Computed values

Calculations on antimony substituting for silicon at the Σ3 (112)[1-10] symmetric tilt grain boundary in fluorite CoSi2 (X_Si substitutional at the GB, distance to GB plane 1.0 Å, one X atom per 1.04 nm²) with r2SCAN meta-GGA (remark: not checked against measurements) yield a bulk-to-segregation-site energy difference for the solute, substitutional in bulk CoSi2 as reference (negative = exothermic segregation) of -0.35 eV. With optB88-vdW//rev-vdW-DF2, we obtain for the reaction Ta(N(CH3)2)2(NH3)* → Ta(N(CH3)2)(NH3)* + N(CH3)2* on N-terminated ε-TaN(10-11) (remark: the same calculation in rev-vdW-DF2 missed its lab check; close to its periodic image, so may depend on the cell's size) a forward barrier E_a,fwd, referenced to the adsorbed reactant of 0.80 eV. Calculations on a-In-Ga-Zn-O (In:Ga:Zn = 1:2:1) containing an H_i defect (O–(3 Ga, 1 Zn) sites, mean value) with r2SCAN meta-GGA (remark: a learned potential made the glass; not checked against measurements) yield a relative site energy versus the average O site (q = +1) of 0.05 eV. Calculations on an In atom (bonded to 5 O at 2.09 to 2.18 Å; 1.5 Å into the amorphous In3GaZn2O8 from the interface) in a stack of HfO2 on In3GaZn2O8 (both amorphous) with HSE06 hybrid DFT (remark: one small model of the interface) yield an In IAO charge (ground state) of 1.16 e. Calculations on bilayer HfS2 stacked AbC AcB with one layer rotated in plane by 180° (notation starts at the bottom, capitals mark anions, charge added by symmetric dual gating, carriers thermalized at 300 K, structure kept fixed, step is the potential change from the lower vacuum to the upper, each extrapolated to the plane centered between the outermost atoms) with rev-vdW-DF2 with spin-orbit coupling (remark: the same calculation in r2SCAN+rVV10 missed its lab check) yield a potential jump when doped with 3×10¹³ e⁻/cm² of 10.1 mV. With r2SCAN-D4/SMD//B3LYP-D4 with no outer waters, we obtain for the aqueous conversion of [Ta(C4H3O6)(OH)3]⁻ (distorted octahedral, singlet, ligand bound by 1 alcohol O and 2 carboxyl O, protonated at alcohol O) to [Ta(C4H4O6)(OH)4]⁻ (octahedral, singlet, ligand bound by 1 alcohol O and 1 carboxyl O, protonated at alcohol O and carboxyl O) (balanced by liquid water; ligand, in any protonation state: L-tartrate) (remark: not checked against measurements) a ΔG° at 25 °C of 16.7 kJ/mol. With LAK on r2SCAN geometries, we obtain for a Zn atom (neighbours O at 1.91, 1.96, 1.99 and 2.05 Å; nearest metal Ga at 3.03 Å; 5.43 Å from the defect) at an O vacancy (charge +1; the missing O was bonded to 2 In and 1 Zn; nearest metals In at 2.1 Å, Zn at 2.5 Å, In at 2.5 Å, Ga at 3.1 Å and Ga at 3.6 Å) in low-density a-InGaZnO4 (ρ = 4.75 g/cm³) (remark: a learned potential made the glass; this form is never the stable one in HSE06) a N_s↑ − N_s↓ in the atom's PAW sphere of 0.003 electrons, a p-electron spin moment of the atom within its PAW sphere of 0.002 electrons and a d-orbital spin population in the atom's PAW sphere of 0.002 electrons. With DD-PBE0 on HSE06 geometries, we obtain for a nitrogen–gallium divacancy in wurtzite gallium nitride (charge +3, spin 3/2, about Cs symmetry, nucleus: Ga with 4 N at 1.93 to 1.94 Å, 1.94 Å from the atom with the most spin, mean of 2 alike, the higher in isotropic coupling's size of 2 such) (remark: a state with opposed spins is lower; the ground state is unsure; the isotropic part lacks core polarization) a gallium-69 contact hyperfine constant of -34.2 MHz and a ⁶⁹Ga anisotropic hyperfine parameter b (A∥ = a + 2b) of -0.42 MHz. Calculations on the reaction H2 → H* + H* (on the surface's metal atoms) on bare TiN(100) (1.16 nm² cell) with optB88-vdW//r2SCAN+rVV10 (remark: not checked against measurements) yield an energy of the adsorbed products relative to the separated reactants of 0.52 eV. Calculations on the reaction 10 NiAl(s) + [Al(N(CH3)2)3]2(g) → 2 Ni5Al3(s) + 6 AlN(s) + 3 C(s) + 9 CH4(g) with r2SCAN+rVV10//rev-vdW-DF2 (remark: this method missed its lab check, putting depositions too far uphill) yield a reaction energy from total electronic energies of -15.45 eV, a ΔG_rxn (200 °C, each gas at 1 bar) of -20.65 eV, a ΔG_rxn (300 °C, each gas at 1 bar) of -21.56 eV and a ΔG_rxn (400 °C, each gas at 1 bar) of -22.46 eV. With ωB97M-V/C-PCM//B3LYP-D4 with no outer waters, we obtain for the aqueous equilibrium [Ru(H2O)6]³⁺ + C4H5NO4²⁻ ⇌ [Ru(C4H5NO4)(H2O)3]⁺ + 3 H2O (ligand, in any protonation state: L-aspartate) (remark: the same calculation in ωB97M-V/SMD missed its lab check) a log10 of the complex formation constant at 25 °C of 59.7. With r2SCAN ΔSCF on r2SCAN+rVV10 geometries, we obtain for a C atom (bonded to H, C and S; C-C 1.36 Å, C-S 1.71 Å) of intact adsorbed thiophene on pristine (0001) facet of α-phase Al2O3 (adsorbate coverage of 0.73 per nm²) (remark: not checked against measurements) a core-level C 1s binding-energy shift (relative to C bonded to H, C and S in gaseous thiophene) of 0.05 eV, an initial-state part of the C 1s shift (relative to C bonded to H, C and S in gaseous thiophene) of 0.97 eV and a final-state (screening) part of the C 1s shift (relative to C bonded to H, C and S in gaseous thiophene) of -0.92 eV.